compound & space group & method & result \\
\hline
PdInGa2 & Cmcm & r2SCAN meta-GGA & ħω_p (intraband, unscreened) 5.91 eV; minimum unscreened ħω_p over polarizations 5.53 eV; lowest volume plasmon energy E_p 13.63 eV; negative of the ratio of the real to the imaginary part of the permittivity at 633 nm 0.52; percentage of solar radiation absorbed by an opaque slab 28 %; luminous transmittance T_lum for a 10 nm thin film 12 % \\
Hg1 Li4 Sb2 & R-3m, No. 166 & r2SCAN + SOC & hole-band spin splitting 0.00 meV; valence-band spin-splitting coefficient α 0.00 eV Å; energy separation of the spin-split conduction bands 0.00 meV; conduction-band spin-splitting coefficient α 0.00 eV Å \\
La8 P3 Pt1 Te4 & R-3m, No. 166 & r2SCAN+rVV10 & first-neighbor distance r(La–Pt) 2.99 Å; first-neighbor distance r(La–P) 3.00 Å; first-neighbor distance r(La–Te) 3.27 Å \\
ScRuIn2 & Cmcm & r2SCAN meta-GGA & real permittivity ε′ at 633 nm 5.9; Im(ε) at 633 nm 23 \\
Ag2 Ba5 Sr1 & Immm, No. 71 & r2SCAN meta-GGA & magnetic moment at the Sr site 0.07 μB \\
Nb & P63/mmc, No. 194 & r2SCAN meta-GGA & avg. Bader vol. (Nb) 18.7 Å³ \\
Li8 Mn1 O6 & R-3, No. 148 & r2SCAN+U shifted to the HSE06 gap & refractive index for 589 nm light polarised normal to the c axis 1.95; RI at 589 nm (along c) 1.98 \\
Hf1 In1 Ti4 & Cmmm, No. 65 & r2SCAN meta-GGA & interband part of Im ε(ω) at a photon energy of 3 eV 15; interband part of Im ε(ω) at a photon energy of 5 eV 6.7 \\
C16H10Se4 & P21/c, No. 14 & r2SCAN+rVV10 & ΔH_f 0.1 eV per atom \\
Cu3POSe3 & Cm & r2SCAN meta-GGA & ratio of bulk modulus to shear modulus 2.31; longitudinal wave velocity 3.96 km s⁻¹; transverse acoustic velocity 2.08 km s⁻¹; Debye velocity 2.32 km s⁻¹; Debye temperature 260 K; κ_L,min 0.64 W/m-K \\
Cl6 Na1 Sc1 Tl2 & P21/c, No. 14 & r2SCAN+rVV10 & m_e* 4.50 m₀ \\
Ag3 Ca1 Pd1 & P21/m, No. 11 & r2SCAN meta-GGA & mean atoms-in-molecules (AIM) charge on Ca 1.37 e; mean atoms-in-molecules (AIM) charge on Pd -0.58 e; mean atoms-in-molecules (AIM) charge on Ag -0.26 e \\
C10H8O2 & P-1, No. 2 & r2SCAN+rVV10 & C 2p electron count per atom (filled states) 2.7; normalized first moment of the occupied C 2p projected density of states about the VBM -4.75 eV; H 1s electron count per atom (filled states) 0.7; normalized first moment of the occupied H 1s projected density of states about the VBM -5.79 eV; O 2p electron count per atom (filled states) 4.6; normalized first moment of the occupied O 2p projected density of states about the VBM -3.81 eV \\
Au1 P2 Rb5 & P63/mmc, No. 194 & r2SCAN+rVV10 & ΔH_f -0.5 eV per atom \\
BaMg(CO3)2 & R-3c & r2SCAN meta-GGA & elastic constant C11 189 GPa; elastic constant C12 71.9 GPa; elastic constant C13 45.8 GPa; elastic constant C33 70.5 GPa; elastic constant C44 13.1 GPa; elastic constant C14 -5.2 GPa \\
Ca1 La1 Pt1 Zn1 & Amm2, No. 38 & r2SCAN meta-GGA & La NQCC (absolute value) 27.0 MHz; highest NQR transition frequency for La 5.61 MHz; electric field gradient V_zz at Zn 3.74 ×10²¹ V/m²; EFG asymmetry parameter η at the Zn site 0.04; Zn NQCC (absolute value) 11.0 MHz; highest NQR transition frequency for Zn 3.31 MHz \\